DFT results

Compound & Symmetry & Functional & Remark & Result \\
\hline
ZnCaPH & P3m1 & r2SCAN & - & highest hole effective mass in any crystal direction 0.49 m₀; hole density-of-states effective mass 0.42 m₀; VB1–VB2 splitting at the VBM 0.39 eV; smallest energy separation to the next band among states near the valence band maximum 0.32 eV \\
AuCuI2 & Pccm & r2SCAN & - & highest hole effective mass in any crystal direction 2.01 m₀; VB1–VB2 splitting at the VBM 0.25 eV; minimum energy separation to the next conduction band for states near the CBM 0.46 eV; smallest energy separation to the next band among states near the valence band maximum 0.20 eV; average intralayer effective mass of electrons at the r²SCAN level 0.24 m₀ \\
PbSrS2 & P4/mmm & r2SCAN & - & highest hole effective mass in any crystal direction 0.19 m₀; VB1–VB2 splitting at the VBM 1.66 eV; minimum energy separation to the next conduction band for states near the CBM 0.38 eV; smallest energy separation to the next band among states near the valence band maximum 1.56 eV; larger of mean me* and mean mh* at the r²SCAN level 0.20 m₀ \\
FeAgSe2 & Pmc2_1 & r2SCAN & - & highest hole effective mass in any crystal direction 1.61 m₀; VB1–VB2 splitting at the VBM 0.57 eV; minimum energy separation to the next conduction band for states near the CBM 0.00 eV; smallest energy separation to the next band among states near the valence band maximum 0.34 eV \\
layered perovskite Ta2SrK2O7 & - & a calculation of effective masses (r2SCAN on HSE06's structure, without spin-orbit coupling) & - & highest hole effective mass in any crystal direction 43.67 m₀; VB1–VB2 splitting at the VBM 0.04 eV; minimum energy separation to the next conduction band for states near the CBM 0.10 eV; smallest energy separation to the next band among states near the valence band maximum 0.00 eV \\
2H-molybdenum(IV) telluride & P6_3/mmc & r2SCAN & - & highest hole effective mass in any crystal direction 2.00 m₀; VB1–VB2 splitting at the VBM 0.42 eV; minimum energy separation to the next conduction band for states near the CBM 0.47 eV; smallest energy separation to the next band among states near the valence band maximum 0.01 eV; average in-plane hole effective mass (r2SCAN) 1.10 m₀ \\
InSiTe3 & R-3 & r2SCAN+rVV10 & - & highest hole effective mass in any crystal direction 2.20 m₀; VB1–VB2 splitting at the VBM 0.41 eV; minimum energy separation to the next conduction band for states near the CBM 0.29 eV; smallest energy separation to the next band among states near the valence band maximum 0.00 eV; mean valence-band hole mass parallel to the layers 0.51 m₀ \\
CaKIBr2 & Cmcm & r2SCAN+rVV10 & or more & highest hole effective mass in any crystal direction 50 m₀ \\